Simulation summary

[r2SCAN meta-GGA] tetragonal Al₂CuNi (P4/mmm): volume per atom = 12.3 Å³ per atom
[GGA-PBEsol] rhombohedral LiAsO₃ (R3̄c): electron effective mass m* = 0.41 m_e
[HSE06 hybrid DFT] wurtzite GeC (P63mc), at 3 GPa: calculated bandgap = 3.29 eV
[PET-OMat-S (machine-learned potential)] GaAlBAs3 (P3m1) (remark: without LO-TO splitting): highest-frequency Γ mode without LO–TO splitting = 611 cm⁻¹